Computed values

InSb2Zn2 in #139, +2.4% biaxial strain in the (110) plane / PET-MAD-S 1.6 (machine-learned potential) / energy relative to the unstrained cell 2.038 meV/atom / mean in-plane stress, positive in tension 0.560 GPa
CoFeTaTi in #216, -3% biaxial strain in the (001) plane / MACE-MPA-0 (machine-learned potential) / energy relative to the unstrained cell 14.35 meV/atom / mean in-plane stress, positive in tension -5.323 GPa
H8N2S2Si4 in #15, -3% biaxial strain in the (100) plane, other dimensions held / r2SCAN+rVV10 / energy relative to the unstrained cell 1.944 meV/atom / mean in-plane stress, positive in tension -0.851 GPa
Co2Mn2Y in #139, +1% biaxial strain in the (110) plane, other dimensions held / MACE-MPA-0 (machine-learned potential) / energy relative to the unstrained cell 1.909 meV/atom / mean in-plane stress, positive in tension 1.962 GPa
TiAl2 in Cmmm, +2.25% shear strain between [001] and [010] / MEAM (force field) / energy relative to the unstrained cell 1.827 meV/atom / shear stress 1.579 GPa
NaC9H7O7 in #2, -1.5% uniaxial strain along [001] / PBEsol / energy relative to the unstrained cell 0.242 meV/atom / uniaxial stress, positive in tension -0.484 GPa
beta-cristobalite O2Si in #122, +6.75% shear strain between [100] and [001] / CHGNet 0.3.0 (machine-learned potential) / energy relative to the unstrained cell 4.700 meV/atom / shear stress 1.707 GPa
ilmenite-type O3TiZn, +3% biaxial strain in the (0001) plane / MACE-MPA-0 (machine-learned potential) / energy relative to the unstrained cell 21.80 meV/atom / mean in-plane stress, positive in tension 10.60 GPa
Mo5Ta2Ti in #139, +1.6% uniaxial strain along [110], other dimensions held / EAM (force field) / energy relative to the unstrained cell 4.527 meV/atom / uniaxial stress, positive in tension 5.478 GPa
chalcopyrite AgInS2 in #122, +2.25% biaxial strain in the (001) plane / PBEsol / energy relative to the unstrained cell 3.346 meV/atom / mean in-plane stress, positive in tension 0.993 GPa
InMn2Rh3 in #123, -0.8% uniaxial strain along [001] / PBEsol / energy relative to the unstrained cell 0.484 meV/atom / uniaxial stress, positive in tension -1.334 GPa
As3Ge2Hg2P in #5, +1% biaxial strain in the (001) plane / PET-OMat-S (machine-learned potential) / energy relative to the unstrained cell 1.706 meV/atom / mean in-plane stress, positive in tension 1.028 GPa
Co2PtNi in Amm2, -3% biaxial strain in the (100) plane / EAM (force field) / energy relative to the unstrained cell 24.31 meV/atom / mean in-plane stress, positive in tension -12.01 GPa
rhombohedral graphite (C), +1% uniaxial strain along [0001] / rev-vdW-DF2 / energy relative to the unstrained cell 0.054 meV/atom / uniaxial stress, positive in tension 0.373 GPa
Al5Pt3Ti in #44, +3% uniaxial strain along [100], other dimensions held / PET-OMAD-S (machine-learned potential) / energy relative to the unstrained cell 8.669 meV/atom / uniaxial stress, positive in tension 5.322 GPa
NiAs-type ScTe, -2.4% uniaxial strain along [11-20] / PBEsol (remark: doubtful) / energy relative to the unstrained cell 3.529 meV/atom
V5MnSi2 in P-4m2, +0.75% uniaxial strain along [001] / PET-MAD-S 1.6 (machine-learned potential) / energy relative to the unstrained cell 0.571 meV/atom / uniaxial stress, positive in tension 1.907 GPa
SnPbGe4Si10 in Amm2, -0.75% biaxial strain in the (010) plane / GFN1-xTB (tight binding) / energy relative to the unstrained cell 1.063 meV/atom / mean in-plane stress, positive in tension -0.969 GPa
Mg5TeSe4 in Immm, +2% biaxial strain in the (100) plane / CHGNet 0.3.0 (machine-learned potential) / energy relative to the unstrained cell 4.794 meV/atom / mean in-plane stress, positive in tension 1.726 GPa
MgMoN2 in P63/mmc, +3% shear strain between [11-20] and [0001] / MACE-MPA-0 (machine-learned potential) / energy relative to the unstrained cell 2.658 meV/atom / shear stress 2.811 GPa
AlAs2GaIn2Sb2 in #8, +0.8% uniaxial strain along [001] / PET-OMat-S+D3(BJ) (machine-learned potential) / energy relative to the unstrained cell 0.366 meV/atom / uniaxial stress, positive in tension 0.530 GPa
ferroelectric orthorhombic HfO2, +3.38% shear strain between [010] and [001] / PBEsol / energy relative to the unstrained cell 3.597 meV/atom / shear stress 3.082 GPa
Mo2S4V in #12, -1.2% uniaxial strain along [001] / SevenNet-l3i5 (machine-learned potential) / energy relative to the unstrained cell 0.968 meV/atom / uniaxial stress, positive in tension -1.579 GPa
h-BN in #194, +1.5% uniaxial strain along [1-100], other dimensions held / rev-vdW-DF2 / energy relative to the unstrained cell 5.279 meV/atom / uniaxial stress, positive in tension 12.78 GPa